First-principles data

TiN(111), with a full layer of O in the places of the next N, and H on one O in three versus amorphous HfO2 with 6.7 OH per nm², initial uptake of tetrakis(dimethylamido)hafnium after the inhibitor butylphosphonic acid (100 Pa; a full layer wherever it stays), precursor at 10 Pa
functional: transition-state theory on optB88-vdW//r2SCAN+rVV10 (no better than guessing on published processes)
remark: r2SCAN+rVV10 missed its lab check on sticking probabilities; first steps on ideal surfaces, not a film's selectivity; one patch of a glass that a learned potential made; this approach missed its lab check on selectivity; uptake on HfO2 is rough; uptake on oxidised TiN is rough
log10 of the uptake rate on oxidised TiN over that on HfO2 at 150 °C: 5.1
log10 of the uptake rate on oxidised TiN over that on HfO2 at 250 °C: 6.4
log10 of the uptake rate on oxidised TiN over that on HfO2 at 350 °C: 7.2